hexagonal CoAl₃ (P6₃/mmc)
functional: r2SCAN
PDOS(E_F) of cobalt 3d orbitals per eV per atom of Co: 0.29
PDOS(E_F) of aluminum 3p orbitals per eV per atom of Al: 0.10

orthorhombic BiScO₄ (Cmmm)
functional: HSE06
theoretical band-gap energy: 1.8 eV

NaAcCd2O4 (I4/mmm)
functional: r2SCAN
hole effective mass in the ab plane: 0.49 m_0
hole effective mass along the c axis: 18 m_0

Y2MgPt3Ga4 (P-4m2)
functional: r2SCAN
nearest-neighbour bond length d(Pt–Ga): 2.44 Å
nearest-neighbour bond length d(Mg–Ga): 2.61 Å
nearest-neighbour bond length d(Y–Pt): 3.14 Å